1. Au₄In₃Sn (Pmm2), +3% biaxial strain in the (010) plane, other dimensions held: PBE average nearest-neighbor distance ⟨dNN⟩ 2.901 angstrom, shortest Sn–neighbor distance in the first coordination shell 2.891 angstrom, longest Sn bond length in the first coordination shell 3.255 angstrom
2. In3Al2GaSe6, sheet, +1.5% biaxial strain in its plane: PBEsol average nearest-neighbor distance ⟨dNN⟩ 2.557 angstrom, out-of-plane distance between the outermost atoms 5.064 angstrom, shortest Ga–neighbor distance in the first coordination shell 2.549 angstrom, longest Ga bond length in the first coordination shell 2.627 angstrom
3. zirconium monochloride, isolated sheet, +0.8% biaxial strain in its plane: PBEsol average nearest-neighbor distance ⟨dNN⟩ 2.610 angstrom, out-of-plane distance between the outermost atoms 5.779 angstrom, shortest Cl–neighbor distance in the first coordination shell 2.610 angstrom, longest Cl bond length in the first coordination shell 2.610 angstrom
4. Ga₄Al₄N₇P (Cm), +2.4% biaxial strain in the (010) plane, other dimensions held: PBEsol average nearest-neighbor distance ⟨dNN⟩ 1.957 angstrom, shortest Ga–neighbor distance in the first coordination shell 1.973 angstrom, longest Ga bond length in the first coordination shell 2.218 angstrom